ordered Ga₀.₂₅Al₀.₇₅As (No. 156) by HISS -> calculated largest energy gap near the Fermi level 2.210 eV, calculated energy separation between the highest filled and lowest empty states 2.210 eV; vs measured: Ga0.25Al0.75As (alloy, F-43m): band gap = 2.0 eV (300 K, indirect, Schottky barrier photoresponse)
Cu₂GeS₃ (No. 44), boron-on-germanium substitution (B_{Ge}), sublattice concentration 1/5 by DFT (r2SCAN) -> electronic density of states near the Fermi level (within about 0.4 eV) 0.225 states/eV per atom
Au₂Cu₃ (No. 166), (0001) surface, 10.7 Å thin film by r²SCAN+rVV10 -> electronic density of states near the Fermi level (within about 0.2 eV) 0.267 states/eV per atom
IrAl₃ (No. 194), (0001) surface, 11.6 Å thin film by DFT (PBEsol) -> work function Φ 3.69 eV
cinnabar-type HgSe, molybdenum-on-mercury substitution (Mo_{Hg}), sublattice concentration 1/12 by hybrid DFT (HSE06) (remark: doubtful: the moment doesn't fit the electron count, so bands are partly filled on this k-mesh) -> calculated largest energy gap near the Fermi level 0.963 eV, calculated energy separation between the highest filled and lowest empty states 0.000 eV, total spin moment ms of the cell 2.5 Bohr magnetons, largest single-site spin moment (m_max) 2.351 Bohr magnetons; vs measured: undoped HgSe (F-43m): band gap = 0.0 eV (zero-gap material)
Ag₂GeSTe₂ (No. 8), mercury-on-silver substitution (Hg_{Ag}), sublattice concentration 1/12 by MACE-MPA-0 (machine-learned potential) -> energy of substitution -0.15 eV
SrCu₂O₃ (No. 65), fluorine-on-oxygen substitution (F_{O}) (3-fold site), doped with 16.7% fluorine by DFT (r2SCAN) -> unit-cell parameter a 4.080 Å, length of lattice vector c 3.470 Å, mean dopant–neighbour distance over the 3 closest atoms 2.109 Å, change in cell volume per atom 2.219 %
Sn₄Se₅ (No. 87) by MS-B86bl -> electronic density of states near the Fermi level (within about 0.4 eV) 0.442 states/eV per atom
ordered Sn₀.₁₂₅Ge₀.₂₅Si₀.₆₂₅ (No. 111), neutral antisite germanium on the silicon sublattice (Ge_{Si}) (next to 4 Si), 32 atoms per supercell by revPBE0 -> calculated largest energy gap near the Fermi level 1.392 eV, calculated energy separation between the highest filled and lowest empty states 1.392 eV
CrTiTaC3 (Cm), neutral Ta vacancy (site 1 of 2), 24-atom cell, from the pure elements by DFT (r2SCAN) (remark: doubtful) -> E_f 6.78 eV
ZrAuIn (No. 189), (101̄0) surface, 6.2 Å thin film by DFT (LDA) (remark: doubtful: it includes the strain energy of another functional's geometry) -> E_surf 1.90 J m-2
Ti6VCrMn8 (I4/mmm) by hybrid DFT (HSE06) (remark: doubtful: the average over energy may be far from the value at the Fermi level itself, and can even change the other way) -> electronic density of states near the Fermi level (within about 0.4 eV) 0.672 states/eV per atom